DFT results

Task: estimate the rev-vdW-DF2 result for the reaction Ru(CH3)Cp(CO)2* → Ru(CH3)Cp(CO)* + CO* on Ru(0001) precovered with 7.5 NH per nm² (periodic surface cell of 1.59 square nanometres) (remark: the layer has a lower arrangement that the search missed).
Answer: Ru–C distance in the transition state, breaking bond 2.54 angstrom, transition-state imaginary-mode wavenumber with immobile slab atoms, sign dropped 148 cm⁻¹, net atomic Bader charges summed over the adsorbate in the transition state -0.85 e and zero-point energy correction to the forward activation energy -0.01 eV